Simulation summary

[PBEsol] ScPtPdIn(110) slab in F4̄3m, no. 216, 9.2 Å thin film: work function = 4.1 eV
[r²SCAN+SOC] ScZr₄N₅(110) slab in I4/m, no. 87, 15.2 Å thin film: work function = 2.2 eV
[HSE06] VMo(110) slab in Pm3̄m, no. 221, 6.4 Å thin film: work function = 4.8 eV
[PBEsol] LuAu₃(100) slab in Pmmn, no. 59, 9.8 Å thin film: work function = 4.3 eV
[HISS+SOC] NbCoCuIn(110) slab in F4̄3m, no. 216, 10.8 Å thin film: work function = 4.6 eV
[HSE06+D3(BJ)] HfTaTi₂Se₈ in C2/m, no. 12, isolated sheet, 2 monolayers (remark: doubtful): work function = 5.1 eV
[PBEsol] FeSn, (101̄1) slab, about 8 Å thick, with lead in place of the outermost tin: work function = 4.2 eV
[LDA] TiPSe, (001) slab, film thickness ~12 Å, plane indexed on the ordered lattice: work function = 5.2 eV
[r²SCAN] MgScGa(101̄0) slab in P6₃/mmc, no. 194, 12.3 Å thin film: work function = 3.9 eV
[HISS] ScCoP(010) slab in Pnma, no. 62, 5.6 Å thin film: work function = 3.7 eV
[PBEsol] Sr2Cu2CoO2S2 in I4/mmm, (100) surface, 5.7 Å film: work function = 3.6 eV
[BEEF-vdW] Pd2In in C2/m, (110) surface, 11.1 Å film: work function = 4.5 eV
[SG4] Sc₃RhGaAl₂Sn₂(010) slab in Amm2, no. 38, 17.9 Å thin film: work function = 3.7 eV
[LDA] La4YSe5 in I4/m, (001) surface, 6.0 Å film: work function = 3.1 eV
[HSE06] Ca₂Pd₂Bi(100) slab in C2/c, no. 15, 14.6 Å thin film (remark: doubtful: this k-mesh is coarse for a metal): work function = 2.8 eV
[HSE06] NbVC(010) slab in C2/m, no. 12, 7.5 Å thin film: work function = 3.4 eV
[HISS+SOC] ScZnIn₂, (001) slab, film thickness ca. 7 Å, {0001} surface in the underlying hexagonal setting, Hg substitution at the outermost In positions: work function = 4.1 eV
[HSE06] V3CrAl2C2 in P3m1, (11-20) surface, 7.2 Å film: work function = 3.7 eV
[LDA] Hf₅CN₄(110) slab in C2/m, no. 12, 12.1 Å thin film: work function = 3.3 eV
[AM05] ScAuAg, (110) slab, about 7 Å thick, with copper in place of the outermost silver: work function = 3.4 eV
[r²SCAN+SOC] Ir₃Rh₃Pt(0001) slab in R3̄, no. 148, 8.8 Å thin film: work function = 5.4 eV
[BEEF-vdW] Mg₈Rh₂Au(001) slab in C2/m, no. 12, 6.2 Å thin film: work function = 3.5 eV
[HSE06] AgNiO₂, (001) slab, thickness ≈ 7 Å, indices referred to the ordered cell, Cu substituted for the outermost Ag: work function = 5.5 eV
[PBEsol] Ca₂ScO₃(001) slab in Immm, no. 71, 19.7 Å thin film: work function = 3.3 eV